Simulation summary

According to r2SCAN+D3(BJ), monoclinic MgAu2F8 (C2/m) (remark: doubtful) has a hole mass (harmonic mean over directions) of 4.666 m_e.
At the DFT (LDA) level, tetragonal SrPdMnGe2 (I-4m2) shows a density of states within about 0.4 eV of the Fermi level of 0.628 states/eV per atom, a spin polarisation near the Fermi level of 5.08 % and a largest spin moment on one atom of 3.073 μB.
According to DFT-PBEsol, a titanium-on-tin substitution (Ti_Sn) in cubic IrSn2 (Fm-3m) (site fraction 1/16) has a density of states within about 0.4 eV of the Fermi level of 0.440 states/eV per atom.
According to optB88-vdW, a neutral carbon monovacancy (v_C) (site 1 of 2) in orthorhombic Ti3VC3 (Cmcm) (vs. pure elements, 28 atoms/cell) (remark: doubtful: it includes the strain energy of another functional's geometry) has a formation energy of 2.48 eV.
According to DFT-r2SCAN, a (1 0 0) slab of tetragonal LaAgOSe (P4/nmm) (slab thickness = 6.1 Å) has an electron affinity of 2.64 eV.
According to DFT-PBEsol, a neutral silicon monovacancy (V_Si) (site 3 of 3) in rhombohedral Ti4Pt4GeSi3 (R3m) (vs. pure elements, 36 atoms/cell) (remark: doubtful) has a formation energy of 4.48 eV.
According to DFT (LDA), TlAu3O6 (C2/m) has a mean electron effective mass of 1.39 electron masses.
At the DFT-PBEsol level, Zr6InSb (Pm-3) shows a density of states within about 0.4 eV of the Fermi level of 1.237 states/eV per atom.
According to DFT-HSE06, a (11-20) slab of hexagonal Hf4SbAsP2 (P-6m2) (slab thickness = 5.6 Å) has a density of states within about 0.2 eV of the Fermi level of 0.248 states/eV per atom.
According to DFT-r2SCAN, a vanadium-on-indium substitution in chalcopyrite silver indium selenide (I-42d) (site fraction 1/8) has a lattice constant a of 6.129 Å, a lattice constant c of 11.79 Å, a mean distance from the doped site to its 4 nearest neighbours of 2.444 Å and a change in volume per atom of -1.466 %.
At the DFT-PBEsol level, a nickel-on-iridium substitution (Ni_Ir) in tetragonal Mg3TaIr4 (P4/mmm) (site fraction 1/16) shows a density of states within about 0.4 eV of the Fermi level of 0.259 states/eV per atom.
At the DFT-PBEsol level, monoclinic Ga3Al2P3Sb2 (Cm) shows a theoretical band gap of 0.00 eV.